DFT results

Br2 Sn1 [Pnma] / r²SCAN, of the electrons alone, at long wavelengths / optical anisotropy Δn 0.271 / refractive index 2.340
Ca1 Mn2 N2 [P-3m1] / r²SCAN+rVV10 / maximum atomic magnetic moment μ_max 3.42 Bohr magnetons / saturation magnetisation μ_0M_s 0.00 T
Li1 Te4 Zr5 [I-4] / r²SCAN+rVV10 / ω_p,max 2.66 eV / plasma frequency anisotropy ω_p,max/ω_p,mid 1.3
Ge2 S3 Y3 [I4/mmm] / r²SCAN+rVV10 / solar-weighted absorptance of a planar surface 53 % / −Re(ε)/Im(ε) at a wavelength of 633 nm 0.00 / reflectance at 633 nm 37 % / visible light transmission (VLT) at 10 nm film thickness 57 % / difference in %R between polarizations (λ = 633 nm) 2 points / second-largest principal plasma energy ħω_p as a fraction of the largest 1
Cd1 S2 Ta1 [P6_3/mmc] / r²SCAN+rVV10 / mass per unit volume 7.35 g/cm3 / decomposition energy (negative if stable) 34 meV atom⁻¹ / cohesive energy per atom 4.90 eV/atom / electronic DOS g(E_F) 0.46 per eV per atom
K1 Lu1 S2 [R-3m] / HSE06+D3 / magnetization M 0.00 μB per atom
Cd1 F3 Na1 [Cmcm] / DFT (r2SCAN) / magnetization M 0.00 μB per atom
Sr2ZnP2 [Ibam] / DFT (r2SCAN) / ΔE_f -1.12 eV/atom
Ti2AuC MAX phase / anisotropic Eliashberg theory in PBEsol / anisotropic Eliashberg T_c 1.8 K
B1 I2 La2 [P-3m1] / DFT (PBE) / maximum atomic magnetic moment μ_max 0.50 Bohr magnetons / saturation magnetisation μ_0M_s 0.06 T / absolute spin polarisation at the Fermi level 97 % / magnetic energy difference ΔE = E_other − E_FM (lowest-energy other order) 0.0 meV per magnetic atom
Na2 O3 Zr1 [C2/c] / r²SCAN+rVV10 / volume 12.3 A^3/atom
Ba1 Na4 Te2 [R3m] / r²SCAN+rVV10 / transparency bandwidth above the lowest plasmon energy 1.34 eV / width of the photon-energy range with indefinite permittivity 1.08 eV / chroma C* 19 / CIE 1976 lightness (L*) 52 / a* (+ red, − green) -1 / b* color value (+ yellow, − blue) 19
As1 Cs1 F6 [R-3] / hybrid DFT (HSE06) / calculated smallest direct gap 8.39 eV
Cl2 Mo1 O2 [Cc] / r²SCAN+D4 / volume 21.2 A^3/atom
TiNi2Cu [Pmmn] / DFT (r2SCAN) / volume 11.8 A^3/atom
As3 Cs1 O6 Sn1 [R3] / r²SCAN, averaged at 300 K / average effective mass of holes 1.48 m_e